Calculated properties

Within PET-MAD-S 1.6 (machine-learned potential), RuSe2 [Pnnm] is found to have a G_H of 91.03 GPa, an E_VRH of 223.2 GPa, a Poisson's ratio (Voigt–Reuss–Hill average) of 0.226, a speed of sound (longitudinal, polycrystalline) of 5.745 km/s, a speed of sound (shear waves, polycrystal) of 3.419 km/s and a Debye temperature from elastic constants of 426.8 K.
Within SevenNet-l3i5+D3(BJ) (machine-learned potential), Zn2HfSnO6 [R3] is found to have a G_H of 71.01 GPa, an E_VRH of 187.3 GPa, a c11 of 291.7 GPa, a c12 of 142.2 GPa, a c13 of 118.2 GPa and a c33 of 228.5 GPa.
CoAgAl2 [P4/mmm] was studied in PET-OMat-S (machine-learned potential), where its G_H equals 42.24 GPa, its E_VRH equals 111.8 GPa, its c11 equals 195.2 GPa, its c12 equals 84.37 GPa, its c13 equals 96.77 GPa and its c33 equals 95.07 GPa.
Within PET-OMAD-S (machine-learned potential), ordered W0.375Mo0.625N [P-3m1] is found to have a G_H of 206.0 GPa, an E_VRH of 517.9 GPa, a Poisson's ratio (Voigt–Reuss–Hill average) of 0.257, a speed of sound (longitudinal, polycrystalline) of 7.234 km/s, a speed of sound (shear waves, polycrystal) of 4.136 km/s and a Debye temperature from elastic constants of 638.2 K.
Within MACE-MPA-0 (machine-learned potential), Al3V3N8 [P-6] is found to have a G_H of 38.22 GPa, an E_VRH of 104.8 GPa, a c11 of 176.6 GPa, a c12 of 120.4 GPa, a c13 of 91.77 GPa and a c33 of 259.4 GPa.
Within SevenNet-l3i5 (machine-learned potential), InScSe3 [R-3c] is found to have a G_H of 18.33 GPa, an E_VRH of 48.59 GPa, a c11 of 89.07 GPa, a c12 of 43.21 GPa, a c13 of 32.35 GPa and a c33 of 48.95 GPa.
Within r2SCAN+D3(BJ)-ATM, PNbO4 [Cmcm] is found to have a G_H of 89.75 GPa and an E_VRH of 224.2 GPa.
β-Sn3N4 [P63/m] was studied in PBE, where its G_H equals 34.73 GPa, its E_VRH equals 94.00 GPa, its c11 equals 142.7 GPa, its c12 equals 96.23 GPa, its c13 equals 63.38 GPa and its c33 equals 239.8 GPa. In the lab, Sn3N4 (γ, spinel, Fd-3m) shows a shear modulus of 64 GPa (nanoindentation).
Within rigid-ion Morse (force field), ordered MnZr0.5Ti0.5O3 [R3] is found to have a G_H of 66.46 GPa, an E_VRH of 172.0 GPa, a c11 of 280.1 GPa, a c12 of 116.4 GPa, a c13 of 75.78 GPa and a c33 of 192.0 GPa.
W was studied in GFN1-xTB (tight binding), where its G_H equals 140.7 GPa, its E_VRH equals 362.1 GPa, its c11 equals 424.3 GPa, its c12 equals 212.3 GPa, its c44 equals 170.1 GPa and its Poisson's ratio (Voigt–Reuss–Hill average) equals 0.287. Experiment gives it a shear modulus of 150 GPa (soft), a Young's modulus of 410 GPa (wire), a C11 of 512.6 GPa (single crystal, 293 K, ultrasonic), a C12 of 205 GPa (bcc), a C44 of 160 GPa (bcc) and a Poisson's ratio of 0.28201 (298 K).
TlGaBiI [P63mc] was studied in PET-OMAD-S (machine-learned potential), where its G_H equals 7.59 GPa, its E_VRH equals 20.83 GPa, its c11 equals 35.86 GPa, its c12 equals 28.68 GPa, its c13 equals 13.23 GPa and its c33 equals 64.04 GPa.
ordered Ta0.2Nb0.8P [P-6m2] was studied in PET-OMAD-S (machine-learned potential), where its G_H equals 102.5 GPa, its E_VRH equals 258.3 GPa, its c11 equals 244.2 GPa, its c12 equals 108.1 GPa, its c13 equals 148.7 GPa and its c33 equals 362.7 GPa.
Within PET-OMAD-S (machine-learned potential), TaNb5As6 [P-6m2] is found to have a G_H of 88.47 GPa, an E_VRH of 223.0 GPa, a c11 of 207.8 GPa, a c12 of 89.78 GPa, a c13 of 135.8 GPa and a c33 of 321.6 GPa.
Within PBEsol, rock salt NaF [Fm-3m] is found to have a G_H of 31.99 GPa, an E_VRH of 78.98 GPa, a c11 of 105.0 GPa, a c12 of 21.88 GPa and a c44 of 26.82 GPa. Measurements on it find a shear modulus of 31.4 GPa, a Young's modulus of 77 GPa (cubic, 293 K, polycrystal average from single-crystal data), a C11 of 96.8 GPa (NaCl structure), a C12 of 24.2 GPa (cubic, single crystal, 298 K) and a C44 of 28 GPa (single crystal, 298 K, adiabatic).
PbTiBr6 [P312] was studied in rev-vdW-DF2, where its G_H equals 4.38 GPa, its E_VRH equals 11.65 GPa, its c11 equals 23.11 GPa, its c12 equals 12.64 GPa and its c13 equals 2.79 GPa.
Pt3Zn3Sn2 [Pmm2] was studied in PET-MAD-S 1.6 (machine-learned potential), where its G_H equals 25.74 GPa and its E_VRH equals 71.31 GPa.